First-principles data

Formula; Symmetry; Case; Functional; Result; measured
L21 MnNi2Sb; -; -; PBEsol; "density of states within about 0.2 eV of the Fermi level 0.545 states/eV per atom; mean Fermi velocity 4.567 10⁵ m/s; spin polarisation near the Fermi level -9.41 %; largest spin moment on one atom 3.478 μB; Drude plasma energy (mean over directions) 5.300 eV; resistivity times mean free path, ρλ (mean over directions) 9.865 10⁻¹⁶ Ω m²"; -
monoclinic Ge3Si5; Cm, no. 8; at 8 GPa; PBE; volume 19.9 Å³/atom; -
tetragonal Zn3SiO5; P4/nmm, no. 129; +1% biaxial strain in the (001) plane, other dimensions held; PBE; "mean distance to the nearest neighbour 1.820 Å; shortest distance from Zn to its first shell of neighbours 1.920 Å; longest distance from Zn to its first shell of neighbours 2.409 Å"; -
monoclinic GeSi3O8; P2/m, no. 10; -; r2SCAN; bulk modulus 296 GPa; -
orthorhombic NbRuN2; Pmm2, no. 25; -; PET-OMAD-S (machine-learned potential); lowest optical phonon at the zone centre (negative if imaginary) -53.49 cm⁻¹; -
Sb4SeTe5; -; sheet; PBE; "lattice constant a 4.267 Å; lattice constant b 7.395 Å; mean distance to the nearest neighbour 3.023 Å; height between the outermost atoms 7.412 Å; shortest distance from Se to its first shell of neighbours 3.056 Å; longest distance from Se to its first shell of neighbours 3.116 Å"; -
orthorhombic TiZr2HfO8; C222, no. 21; +2% biaxial strain in the (001) plane; PET-OMAD-S (machine-learned potential); "energy relative to the unstrained cell 5.664 meV/atom; mean in-plane stress, positive in tension 3.434 GPa"; -
anatase (TiO2); -; at 3 GPa; PBEsol; "lowest optical phonon at the zone centre (negative if imaginary) 147.8 cm⁻¹; mean electronic relative permittivity 6.708; long-wavelength refractive index (mean over directions) 2.590; birefringence (extraordinary less ordinary index) -0.121"; TiO2 (anatase, I41/amd) at ambient pressure: electronic permittivity = 6.25 (single crystal, from square of refractive index), refractive index = 2.5612 (at 589.3 nm), size of the birefringence = 0.073 (at 589 nm, uniaxial negative)
calcite-type GaBO3; R-3c, no. 167; -0.5% uniaxial strain along [1-100]; PBEsol; calculated smallest direct gap 4.183 eV; -
tetragonal HgBr; I4/mmm, no. 139; +1.6% uniaxial strain along [100], other dimensions held; r²SCAN+D3(BJ); "energy relative to the unstrained cell 0.383 meV/atom; uniaxial stress, positive in tension 0.304 GPa"; -
orthorhombic AlB2P2As; Imm2, no. 44; -1% uniaxial strain along [010]; PBEsol; "lattice constant a 3.414 Å; lattice constant b 3.403 Å; lattice constant c 15.29 Å; density 3.467 g/cm³; mean distance to the nearest neighbour 2.076 Å; shortest distance from P to its first shell of neighbours 2.019 Å"; -
monoclinic HfZrPb2O6; Cm, no. 8; -; PBE; "shear modulus (Hill average) 56.72 GPa; Young's modulus (Hill average) 147.6 GPa; Poisson's ratio (Hill average) 0.301; longitudinal speed of sound in a polycrystal 4.779 km/s; transverse speed of sound in a polycrystal 2.548 km/s"; -